Computed values

Calculations on the (11-20) surface of FrCrSe₂ (space group R3m) (3.9 Å thick film) with rMGGAC yield a largest local spin magnetic moment μ_spin of 3.291 μ_B.
With HSE06+D3(BJ), we obtain for Hf₂VSnSe₈ (space group P2/m) (remark: not the ground state) a largest local spin magnetic moment μ_spin of 1.149 μ_B.
Calculations on CsKMnCl₄Br₂ (space group I-4m2) with TM yield a largest local spin magnetic moment μ_spin of 2.885 μ_B.
Calculations on the (110) surface of Sr₂Mn₂SnO₈ (space group C2/m) (10.4 Å thick film) with HISS yield a largest local spin magnetic moment μ_spin of 2.780 μ_B.
Calculations on Ca₃CoRhO₆ (space group R-3c) with DFT (r2SCAN) yield a largest local spin magnetic moment μ_spin of 2.864 μ_B. When it is measured, the ordered moment is 3.7 μB (for Co, along c, ordered trigonal prismatic Co site, neutron diffraction).
Calculations on H₈Mn₄P₄SO₁₉ (space group P1) with DFT (r2SCAN) (remark: not the ground state) yield a largest local spin magnetic moment μ_spin of 3.778 μ_B.
Calculations on alpha-titanium(III) chloride with r²SCAN+D3(BJ) (remark: doubtful: the cells may be in different spin or electronic states, so their differences needn't come from the stated change) yield a largest local spin magnetic moment μ_spin of 0.866 μ_B.
With r²SCAN+D3(BJ), we obtain for the (100) surface of vanadium(III) oxyfluoride (space group P4₁2₁2) (9.2 Å thick film) a largest local spin magnetic moment μ_spin of 1.715 μ_B.
Calculations on SrRuFeO₆ (space group P312) with PBEsol+SOC yield a largest local spin magnetic moment μ_spin of 1.929 μ_B and a maximum absolute site-resolved orbital moment m_orb of 0.046 μ_B.
With PBEsol+SOC, we obtain for double perovskite Ba₂HoSbO₆ (remark: not the ground state; doubtful) a largest local spin magnetic moment μ_spin of 3.715 μ_B and a maximum absolute site-resolved orbital moment m_orb of 3.184 μ_B.
Calculations on WMo2VTe8 (space group P3m1) with GAM yield a largest local spin magnetic moment μ_spin of 1.113 μ_B.
With DFT (PBEsol), we obtain for a (110) surface slab of LaPtAs (thickness: approx. 7 Å, indexing: ordered cell, substitution: Gd for outermost La) a largest local spin magnetic moment μ_spin of 6.918 μ_B.
Calculations on Zn-site P in monoclinic zinc tungstate (substituted fraction x = 1/8) with r²SCAN+rVV10 (remark: doubtful: differences from other cells or methods may come from unequal k-meshes, smearings or other settings) yield a largest local spin magnetic moment μ_spin of 0.408 μ_B.
Calculations on TiNbVSn (space group F-43m) with DFT (r2SCAN) (remark: doubtful) yield a largest local spin magnetic moment μ_spin of 2.115 μ_B.
With DFT (r2SCAN), we obtain for O-site P (next to 1 Ca, 1 O and 2 Zr) in CaZr₂TeO₈ (space group Cmmm) (6.25% P substitution) (remark: doubtful) a largest local spin magnetic moment μ_spin of 0.584 μ_B.
Calculations on the (110) surface of manganese gallate (space group C2/m) (8.6 Å thick film) with DFT (LDA) (remark: not the ground state) yield a largest local spin magnetic moment μ_spin of 4.738 μ_B.